Computed values

hexagonal TiNi₃SiGe (P6̄m2) by RPA@r2SCAN => formation energy -0.18 eV per atom
cubic Sr₂WCdO₆ by r2SCAN+D3(BJ) => theoretical E_gap 3.39 eV
CaB2F8 (P-3m1) by mBEEF => theoretical minimum vertical band gap 8.740 eV
hexagonal cadmium selenide, [112̄0]–[0001] shear strain: +2.25% by HSE06 => mean distance to the closest neighbouring atom 2.657 angstrom, minimum first-shell distance around Cd 2.657 angstrom, maximum first-shell bond length around cadmium 2.665 angstrom
trigonal Fe₃Al₂Si (P3̄m1), (0001) in-plane biaxial strain of +1% by SevenNet-l3i5 (machine-learned potential) => strain energy 3.300 meV atom⁻¹, average in-plane stress (σ_xx + σ_yy)/2 (tensile > 0) 4.678 GPa
hexagonal SnSSe (P6₃mc), +3% (0001) biaxial strain, out-of-plane dimension fixed by PET-OMat-S+D3(BJ) (machine-learned potential) => strain energy 18.65 meV atom⁻¹, average in-plane stress (σ_xx + σ_yy)/2 (tensile > 0) 3.752 GPa
CsLaSTe (R3m) by HSEsol => theoretical minimum vertical band gap 2.745 eV
TiNb11 (Immm), at 2 GPa by r²SCAN => volume 17.7 Å3/atom